DFT results

When laitakarite (Bi₄Se₃) (space group No. 166) is calculated with Meep, on r2SCAN+rVV10, the extinction ratio of the wire-grid polariser at a wavelength of 193 nm is 4.2 dB and the wire grid polarizer transmission (193 nm) is 18 %. When CoRuF₆ (space group No. 148) is calculated with Meep, on r2SCAN with the gap of HSE06, the extinction ratio of the wire-grid polariser at a wavelength of 193 nm is 16.5 dB and the wire grid polarizer transmission (193 nm) is 35 %. When NaC₁₀NF₁₄ (space group No. 2) is calculated with Meep, on r2SCAN with the gap of HSE06, the extinction ratio of the wire-grid polariser at a wavelength of 193 nm is 12.2 dB and the wire grid polarizer transmission (193 nm) is 29 %. We ran Meep, on r2SCAN+U with the gap of HSE06 on VSiO₃ (space group No. 15) and found that its extinction ratio of the wire-grid polariser at a wavelength of 193 nm is 2.6 dB and its wire grid polarizer transmission (193 nm) is 79 %. We ran Meep, on PBEsol on La₂InN (space group No. 63) (gap: HSE06, wavelength: 193, period: 100, width: 30, height: 150) and found that its extinction ratio of the wire-grid polariser at a wavelength of 193 nm is 13.8 dB and its wire grid polarizer transmission (193 nm) is 25 %. When tetragonal strontium magnesium molybdate is calculated with Meep, on r2SCAN+U with the gap of HSE06, the extinction ratio of the wire-grid polariser at a wavelength of 193 nm is 8.5 dB and the wire grid polarizer transmission (193 nm) is 28 %. We ran Meep, on r2SCAN on Sr₃Cu₂Sn₇ (space group No. 65) and found that its extinction ratio of the wire-grid polariser at a wavelength of 193 nm is 9.5 dB and its wire grid polarizer transmission (193 nm) is 25 %. When Ca₂CuN₂ (space group No. 139) is calculated with Meep, on r2SCAN+rVV10, the extinction ratio of the wire-grid polariser at a wavelength of 193 nm is 26.6 dB and the wire grid polarizer transmission (193 nm) is 31 %. When CoGa4Al (space group I4/mcm) is calculated with Meep, on r2SCAN, the extinction ratio of the wire-grid polariser at a wavelength of 193 nm is 11.9 dB and the wire grid polarizer transmission (193 nm) is 32 %. When CaCu₂Sc₂O₆ (space group No. 139) is calculated with Meep, on r2SCAN+U with the gap of HSE06, the extinction ratio of the wire-grid polariser at a wavelength of 193 nm is 33.6 dB and the wire grid polarizer transmission (193 nm) is 26 %. We ran Meep, on r2SCAN+rVV10 with the gap of HSE06 on In₃AlAs₄ (space group No. 215) and found that its extinction ratio of the wire-grid polariser at a wavelength of 193 nm is 20.1 dB and its wire grid polarizer transmission (193 nm) is 34 %. When Ba₂Au₃ (space group No. 63) is calculated with Meep, on r2SCAN, the extinction ratio of the wire-grid polariser at a wavelength of 193 nm is 8.7 dB and the wire grid polarizer transmission (193 nm) is 21 %.